Within PBEsol, Co8Ga [I4/mmm] is found to have an a-axis lattice constant of 7.417 Å, a unit cell dimension c of 3.486 Å, a calculated density of 9.370 g/cm^3, an average nearest-neighbor distance of 2.398 Å and a minimum atomic pair distance r_min of 2.377 Å.

The point defect Si_Ga (5-fold site) in CaPt4Ga6 [P-6m2] (1 out of 18) was studied in r2SCAN, where its a-axis lattice constant equals 7.466 Å, its unit cell dimension c equals 3.859 Å, its mean dopant–neighbour distance over the 5 closest atoms equals 2.488 Å and its volumetric strain based on volume per atom equals -0.558 %.